Computed values

Within optB88-vdW//r²SCAN+rVV10, the reaction O-H* + Ru(cymene)(chd) → O-Ru(cymene)(chd·H)* (Ru(cymene)(chd) = (1,3-cyclohexadiene)(p-cymene)ruthenium) at a full inhibitor layer of acetic acid (bound by AcOH + OH* → C2H3O2* + H2O; 0.7 per nm²) on methylated amorphous SiO2 (a model of SiOCH), with 2.8 Si-CH3 and 1.4 OH per nm² (1.45 nm² cell) (remark: not checked against measurements; from a constrained structure, not a true saddle; one patch of a glass that a learned potential made; the slab may have a lower form) is found to have an apparent activation energy relative to the separated reactants of 0.77 eV, an activation energy from the adsorbed state of 1.83 eV and a TS energy on the inhibited surface relative to that on the uninhibited surface, each at its best site of 1.06 eV.